First-principles data

We ran HISS on a W vacancy near the interface of amorphous HfO₂ on monolayer WSe₂ (3.2 Å into monolayer WSe₂ from interface 2, site bonded to 6 Se) (remark: one site in one model; the carrier is trapped on other atoms nearby; a broken-symmetry spin state; the same calculation in HSE06 missed its lab check) and found that its transition level above valence band of monolayer WSe2 (-1/-2) is 0.73 eV. When an O-vacancy–2H complex near the interface of an amorphous Al₂O₃ overlayer on monolayer WSe₂ (1.7 angstroms inside the Al₂O₃ (amorphous) from interface 1) is calculated with HSE06+D3(BJ) (remark: one site in one model; includes a wider rearrangement of the stack; this method missed its lab check), the transition level above valence band of monolayer WSe2 (+2/0) is 0.81 eV.